Computed values

gaseous MoMe(CO)⁺, quintet, cation of: carbonyl(methyl)molybdenum by ωB97X-D3(BJ) => zero-point energy 1.142 eV, lowest harmonic wavenumber 78 cm-1, highest harmonic wavenumber 3146 cm-1
gaseous RuCpEt(CO), name: carbonyl(cyclopentadienyl)(ethyl)ruthenium by ωB97X-D3(BJ) => zero-point energy 4.325 eV
gaseous Pt(OH)⁺, triplet, cation of: hydroxoplatinum by ωB97X-D3(BJ) => zero-point energy 0.328 eV
gaseous FeCp2⁻, quartet, anion of: bis(cyclopentadienyl)iron by ωB97X-D3(BJ) (remark: the ion is at best metastable) => zero-point energy 4.462 eV
gaseous IF3⁺, doublet, cation of: iodine trifluoride by ωB97X-D3(BJ) => zero-point energy 0.174 eV
gaseous Al(NEt2)2, name: bis(diethylamido)aluminium by ωB97X-D3(BJ) => zero-point energy 7.625 eV
gaseous AlMe(NiPr2)⁻, singlet, anion of: (diisopropylamido)(methyl)aluminium by ωB97X-D3(BJ) => zero-point energy 6.252 eV
gaseous InMe2(NMe3)⁺, singlet, cation of: dimethyl(trimethylamine)indium by ωB97X-D3(BJ) => zero-point energy 5.341 eV
gaseous BaF2⁻, doublet, anion of: barium difluoride by ωB97X-D3(BJ) => zero-point energy 0.053 eV
gaseous SiH2FI, name: fluoroiodosilane by ωB97X-D3(BJ) => zero-point energy 0.575 eV, lowest harmonic wavenumber 195 cm-1, highest harmonic wavenumber 2307 cm-1
gaseous VCl3(NCO)⁻, triplet, anion of: trichloro(isocyanato)vanadium by ωB97X-D3(BJ) => zero-point energy 0.459 eV, lowest harmonic wavenumber 33 cm-1, highest harmonic wavenumber 2334 cm-1
gaseous GaMe2(OtBu)⁻, doublet, anion of: (tert-butoxo)dimethylgallium by ωB97X-D3(BJ) (remark: the ion is at best metastable) => zero-point energy 5.319 eV
gaseous RhOBr, name: bromooxorhodium by ωB97X-D3(BJ) => zero-point energy 0.087 eV
gaseous IrCp(cod)⁻, doublet, anion of: (1,5-cyclooctadiene)(cyclopentadienyl)iridium by ωB97X-D3(BJ) (remark: the ion is at best metastable) => zero-point energy 7.183 eV
gaseous Si(vinyl), name: vinylsilicon by ωB97X-D3(BJ) => zero-point energy 1.101 eV, lowest harmonic wavenumber 177 cm-1, highest harmonic wavenumber 3227 cm-1
gaseous MgF⁻, singlet, anion of: magnesium monofluoride by ωB97X-D3(BJ) => zero-point energy 0.034 eV, harmonic wavenumber 553 cm-1
gaseous Hf(OH)4⁺, doublet, cation of: tetrahydroxohafnium by ωB97X-D3(BJ) => zero-point energy 1.396 eV
gaseous ZnMeCl⁻, doublet, anion of: chloro(methyl)zinc by ωB97X-D3(BJ) => zero-point energy 0.949 eV, lowest harmonic wavenumber 47 cm-1, highest harmonic wavenumber 3112 cm-1
gaseous SbMe2(NHMe), name: dimethyl(methylamido)antimony by ωB97X-D3(BJ) => zero-point energy 3.463 eV
gaseous FeI2(CO)⁻, quartet, anion of: carbonyldiiodoiron by ωB97X-D3(BJ) => zero-point energy 0.236 eV, lowest harmonic wavenumber 36 cm-1, highest harmonic wavenumber 2045 cm-1
gaseous TaF5(OMe2)⁻, doublet, anion of: (dimethyl ether)pentafluorotantalum by ωB97X-D3(BJ) => zero-point energy 2.495 eV
gaseous Sn(OtBu)3⁺, singlet, cation of: tris(tert-butoxo)tin by ωB97X-D3(BJ) => zero-point energy 10.328 eV
gaseous AlMe(NMe2)2⁺, doublet, cation of: bis(dimethylamido)(methyl)aluminium by ωB97X-D3(BJ) => zero-point energy 5.455 eV
gaseous Rh(chd)⁺, singlet, cation of: (1,3-cyclohexadiene)rhodium by ωB97X-D3(BJ) => zero-point energy 3.442 eV
gaseous Zr(vinyl)4⁻, doublet, anion of: tetravinylzirconium by ωB97X-D3(BJ) => zero-point energy 4.354 eV
gaseous GeH3(NHtBu), name: (tert-butylamino)germane by ωB97X-D3(BJ) => zero-point energy 4.434 eV
gaseous GeH(OH)3⁻, doublet, anion of: trihydroxygermane by ωB97X-D3(BJ) (remark: the ion is at best metastable) => zero-point energy 1.286 eV, lowest harmonic wavenumber 178 cm-1, highest harmonic wavenumber 3881 cm-1
gaseous Ga(OEt)⁺, doublet, cation of: ethoxogallium by ωB97X-D3(BJ) => zero-point energy 1.788 eV
gaseous TeO(OH)⁻, singlet, anion of: hydroxooxotellurium by ωB97X-D3(BJ) => zero-point energy 0.411 eV
gaseous SnF3(NH2)⁻, doublet, anion of: amidotrifluorotin by ωB97X-D3(BJ) => zero-point energy 0.818 eV, lowest harmonic wavenumber 91 cm-1, highest harmonic wavenumber 3643 cm-1
gaseous SiHBrI, name: bromoiodosilyl radical by ωB97X-D3(BJ) => zero-point energy 0.277 eV
gaseous Ru(acac)(CO)⁻, triplet, anion of: (acetylacetonato)(carbonyl)ruthenium by ωB97X-D3(BJ) (remark: a ground state's spin is unsure) => zero-point energy 3.266 eV